First-principles data

compound & symmetry & case & functional & remark & result & experimental value \\
\hline
monoclinic SrZnSe2O6 & P21/c & - & r2SCAN & - & density 4.30 g/cm³; energy above competing phases -3 meV/atom; cohesive energy 4.17 eV/atom & SrZnSe2O6 (phase not stated): density = 4.35 g/cm³ (monoclinic, calculated from X-ray cell) \\
tetragonal Fe5Pd7 intermetallic & P4/mmm & (111) slab & r2SCAN & - & work function 4.34 eV & - \\
BaSrMgSi2O7 & P21 & - & r2SCAN & - & shear modulus 46 GPa; Young's modulus 117 GPa & - \\
orthorhombic titanium nickel carbide Ti4NiC2 & Cmcm & (023) slab, spin-unpolarized & r2SCAN & - & work function 3.87 eV & - \\
cubic InSc16Ge7Se32 & P-43m & - & r2SCAN & - & bulk modulus 55 GPa & - \\
BiCu3S3 & P212121 & (001) surface & r2SCAN+rVV10 & - & surface energy 0.59 J/m2 & - \\
rhombohedral barium europium erbium telluride BaEu7Er8Te16 & R-3m & - & r2SCAN+rVV10 & 4f moments left out; the magnetic order is undecided & largest atomic moment 6.91 μB; magnetisation 0.08 T; size of the spin polarisation at Fermi level 0.00 %; lead of parallel spins over the best other order -1 meV per magnetic atom & - \\
monoclinic CaAsS3 & P21/c & - & HSE06 & - & calculated least direct gap 3.29 eV; calculated band gap with spin-orbit coupling 3.13 eV & - \\
Zr8Ge7OsO32 & C2 & - & r2SCAN & - & net magnetic moment 0.00 μB/atom & - \\
tetragonal hafnium nitride Hf8N5 & P-4m2 & point defect N_i & r2SCAN & - & binding energy of one added N atom 3.47 eV; volume that one added N atom takes up 0.5 Å³; change of the cell's net moment with one N atom added 0.00 μB & - \\
Sr2InReO6 & P21/c & (10-2) surface & r2SCAN & - & surface energy 0.70 J/m2 & - \\
TlSe-type GaInSe2 & - & - & r2SCAN+rVV10 & - & density 5.62 g/cm³; energy above competing phases 86 meV/atom; cohesive energy 3.35 eV/atom; states at Fermi level 0.03 per eV per atom & - \\
hexagonal Zr2N2Se & P63/mmc & - & r2SCAN & - & net magnetic moment 0.00 μB/atom & - \\
wakefieldite (yttrium orthovanadate) & - & - & an optimally tuned hybrid (PBE-based, with a spin-orbit correction) & - & calculated excess of the least direct gap over the band gap, by the optimally tuned hybrid 0.00 eV & - \\
monoclinic calcium metavanadate (CaV2O6) & C2/m & neutral point defect v_O, at the O-rich extreme & r2SCAN & - & formation energy 4.14 eV & - \\
tetragonal barium scandium platinum arsenide Ba2ScPt7As3 & I-4m2 & neutral point defect V_Ba, at the Ba-rich extreme & r2SCAN & - & formation energy 3.77 eV & - \\